crystal, symmetry, functional, result
ordered Mg₀.₂₅Zn₀.₇₅Se, "P4̄3m, No. 215", PET-MAD-S 1.6 (machine-learned potential), Hill-averaged shear modulus GH 25.97 GPa; E_VRH 67.69 GPa; highest Γ-point phonon frequency of the simulation cell 303.7 cm-1; alloy formation enthalpy from the F4̄3m parent compounds ZnSe and MgSe 13.84 meV/atom; isotropic Poisson ratio (VRH) 0.303; longitudinal sound speed in the polycrystalline material 4.412 km s⁻¹
C₆Ge₃Si₂Sn, "Cm, No. 8", PET-OMAD-S (machine-learned potential), Hill-averaged shear modulus GH 131.6 GPa; E_VRH 316.8 GPa; highest Γ-point phonon frequency of the simulation cell 813.5 cm-1; alloy formation enthalpy from the Cm parent compounds SnSi₅C₆ and SnGe₅C₆ 11.66 meV/atom; isotropic Poisson ratio (VRH) 0.203; empirically predicted hardness HV 19.88 GPa
AuCuSn₂, "Imm2, No. 44", PET-OMat-S (machine-learned potential), Hill-averaged shear modulus GH 27.54 GPa; E_VRH 73.65 GPa
Co₃Fe₄Ni₃Pd₂, "P321, No. 150", EAM (force field), Hill-averaged shear modulus GH 45.55 GPa; E_VRH 124.1 GPa; highest Γ-point phonon frequency of the simulation cell 276.8 cm-1; alloy formation enthalpy from the P6̄m2 parent compounds NiFe₂Co and NiPd₂Co -18.75 meV/atom
Co₂Fe₆Ni₃Pt, "Amm2, No. 38", PET-OMat-S (machine-learned potential), Hill-averaged shear modulus GH 60.68 GPa; E_VRH 161.9 GPa; isotropic Poisson ratio (VRH) 0.334
WGeSi, I4mm, PET-OMAD-S (machine-learned potential), Hill-averaged shear modulus GH 152.8 GPa; E_VRH 365.1 GPa; elastic modulus C11 362.7 GPa; elastic modulus C12 119.4 GPa; elastic modulus C13 96.08 GPa; elastic modulus C33 451.7 GPa
AlGaO₆Sc₂, "R3, No. 146", MACE-MPA-0 (machine-learned potential), Hill-averaged shear modulus GH 87.39 GPa; E_VRH 224.7 GPa; highest Γ-point phonon frequency of the simulation cell 654.9 cm-1; alloy formation enthalpy from the R3c parent compounds ScAlO₃ and ScGaO₃ 4.036 meV/atom; isotropic Poisson ratio (VRH) 0.286; longitudinal sound speed in the polycrystalline material 8.075 km s⁻¹
AlInN₃Sc, "P3m1, No. 156", SevenNet-0+D3(BJ) (machine-learned potential), Hill-averaged shear modulus GH 85.41 GPa; E_VRH 222.6 GPa; elastic modulus C11 305.3 GPa; elastic modulus C12 141.7 GPa; elastic modulus C13 107.2 GPa; elastic modulus C33 376.5 GPa
AlIn₂N₈Sc₄Y, "Pm, No. 6", SevenNet-l3i5 (machine-learned potential), Hill-averaged shear modulus GH 89.47 GPa; E_VRH 227.3 GPa; highest Γ-point phonon frequency of the simulation cell 625.7 cm-1; alloy formation enthalpy from the Pm parent compounds YSc₄In₃N₈ and YSc₄Al₃N₈ 13.52 meV/atom
Sn3Si, P-4m2, DFT (PBE), Hill-averaged shear modulus GH 26.19 GPa; E_VRH 65.52 GPa; mixing energy relative to Si and Sn in the Fd3̄m structure 111.3 meV/atom; isotropic Poisson ratio (VRH) 0.251; longitudinal sound speed in the polycrystalline material 3.982 km s⁻¹; S-wave velocity of the polycrystalline material 2.297 km s⁻¹
ordered In₀.₇₅Ga₀.₂₅Te, "P1̄, No. 2", PET-OMat-S (machine-learned potential), Hill-averaged shear modulus GH 17.46 GPa; E_VRH 44.59 GPa; isotropic Poisson ratio (VRH) 0.277; longitudinal sound speed in the polycrystalline material 2.983 km s⁻¹; S-wave velocity of the polycrystalline material 1.657 km s⁻¹; θD^el 176.5 K
InGa4Al3As8, Pm, PET-OMat-S (machine-learned potential), Hill-averaged shear modulus GH 36.42 GPa; E_VRH 91.01 GPa